Simulation summary

1. monoclinic Ag2 K1 Te2(013) slab (P21/m): r2SCAN+rVV10 work function 4.59 eV
2. orthorhombic Cu1 Pt2 Sr3(201) slab (Pnma): r2SCAN meta-GGA work function 2.91 eV
3. tetragonal Cu1 Fe1 Pt2(111) slab (P4/mmm): r2SCAN meta-GGA work function 5.14 eV
4. cubic Hg1 Tl1 Y2(111) slab (Fm-3m): r2SCAN meta-GGA work function 3.48 eV